Simulation summary

When substitutional Fe on the Ga site in B2 GaCo (No. 221) (1 out of 16) is calculated with DFT-PBEsol, the substitution energy E_sub is 0.63 eV.
We ran PET-OMat-S (machine-learned potential) on substitutional Mn on the Ni site (site 2 of 2) in Ni6CoTi (No. 123) (1 out of 24) and found that its substitution energy E_sub is 0.17 eV.
We ran DFT-HSE06 on substitutional As on the Te site (6-fold site) in AgTeO3 (No. 11) (1 out of 8) and found that its substitution energy E_sub is 0.59 eV.
We ran r2SCAN+rVV10 on substitutional Hf on the Ti site (site 2 of 3) in Al2Ti5N3 (No. 166) (1 out of 20) and found that its substitution energy E_sub is 0.47 eV.
When substitutional Zn on the Al site (site 4 of 6) in Al3As2Sb (No. 1) (1 out of 12) is calculated with DFT-PBEsol, the substitution energy E_sub is 0.74 eV.
We ran MACE-MPA-0 (machine-learned potential) on substitutional In on the Al site in Al2CaB2O7 (No. 155) (1 out of 8) and found that its substitution energy E_sub is 4.58 eV.
We ran DFT-HSE06 on substitutional Ca on the Mg site (10-fold site) in Al4Mg8Ba (No. 139) (1 out of 32) and found that its substitution energy E_sub is 0.36 eV.
We ran DFT-PBEsol on substitutional Ni on the Co site in Sn4AuCo2 (No. 166) (1 out of 8) and found that its substitution energy E_sub is -0.47 eV.